| formula | space group | case | theory | remark | result | lab value |
|---|---|---|---|---|---|---|
| Al2B4N3Sb3 | P3m1 | - | rev-vdW-DF2 | - | mass density 5.030 g/cc; mean nearest-neighbor separation 2.023 Å; lattice constant a 3.043 Å; lattice constant c 20.77 Å; average distance from the Sb site to its first coordination shell 3.075 Å | - |
| Sr2SnNbO6 | P4/mmm | - | PBE | - | mass density 5.771 g/cc; mean nearest-neighbor separation 2.207 Å; lattice constant a 4.106 Å; lattice constant c 8.242 Å; average of the 6 shortest interatomic distances from the Nb site 2.035 Å | - |
| HgTlAsCl | P3m1 | at 2 GPa | rev-vdW-DF2 | - | mass density 7.294 g/cc; mean nearest-neighbor separation 2.764 Å; average of the 3 shortest interatomic distances from the Hg site 2.764 Å | - |
| PtRh2Ni3Al6 | Pmm2 | - | PBEsol | - | mass density 8.045 g/cc; mean nearest-neighbor separation 2.528 Å; lattice constant a 2.888 Å; b-axis lattice constant 5.840 Å; lattice constant c 9.042 Å; average of the 14 shortest interatomic distances from the Pt site 2.749 Å | - |
| InBN2 | Pmma | - | rev-vdW-DF2 | - | mass density 5.036 g/cc; mean nearest-neighbor separation 1.608 Å; lattice constant a 6.394 Å; b-axis lattice constant 2.844 Å; lattice constant c 5.571 Å; average of the 3 shortest interatomic distances from the In site 2.037 Å | - |
| Au | Fm-3m | - | PBEsol | - | mass density 18.97 g/cc; mean nearest-neighbor separation 2.900 Å; lattice constant a 4.101 Å; average of the 12 shortest interatomic distances from the Au site 2.900 Å | density 19.32 g/cm³ (ccp, 293 K), a = 4.08 Å (fcc) |
| Mo2Ti3N5 | I4/mmm | - | r²SCAN | - | mass density 6.890 g/cc; mean nearest-neighbor separation 2.125 Å; lattice constant a 3.015 Å; lattice constant c 21.50 Å; average of the 6 shortest interatomic distances from the Mo site 2.153 Å | - |
| Li2TaOsO6 | R3 | - | PBE | - | mass density 7.540 g/cc; mean nearest-neighbor separation 1.975 Å; lattice constant a 5.170 Å; lattice constant c 13.73 Å; average of the 6 shortest interatomic distances from the Ta site 1.997 Å | - |
| spinel Zr3N4 | - | - | LDA | doubtful | mass density 6.022 g/cc | Zr3N4 (phase not stated): density 5.9 g/cm³ |
| anatase TiO2 | - | - | PBEsol | - | mass density 3.908 g/cc; mean nearest-neighbor separation 1.928 Å; lattice constant a 3.770 Å; lattice constant c 9.552 Å; shortest Ti nearest-neighbor distance 1.928 Å | density 3.9 g/cm³ (anatase, theoretical density), a = 3.785, c = 9.514 Å (anatase) |
| Cd4SnS3Te2 | I4mm | - | LDA | - | mass density 6.629 g/cc; mean nearest-neighbor separation 2.679 Å; lattice constant a 4.010 Å; lattice constant c 28.65 Å; average of the 6 shortest interatomic distances from the Cd site 2.848 Å | - |
| Zn2SSe | P-4m2 | - | PBE | - | mass density 4.606 g/cc; mean nearest-neighbor separation 2.399 Å; lattice constant a 3.950 Å; lattice constant c 5.586 Å; average of the 4 shortest interatomic distances from the Zn site 2.420 Å | - |